Simulation summary

| compound | space group | system | functional | mean electron mass [m_e] |
|---|---|---|---|---|
| ZrO2 | P42/nmc | - | r2SCAN meta-GGA | 0.84 |
| 4H-SnS2 | P63mc | - | MVS | 0.44 |
| Cd2Mg4S2Te3Se | Cm | - | TASK | 0.24 |
| K2Na2PoTe | P4mm | 1/1 superlattice | r2SCAN meta-GGA | 0.22 |
| ClH2I3Y2 | P3m1 | - | MGGAC | 1.40 |
| Ga2S2Se2Zn | P-42m | 2/2 superlattice | HLE17 | 0.23 |
| BiCdHSr | P4/nmm | - | r2SCAN meta-GGA | 0.19 |
| BaBi2CaH2Zn2 | Pm | 2/2 superlattice | GLLB-SC | 0.04 |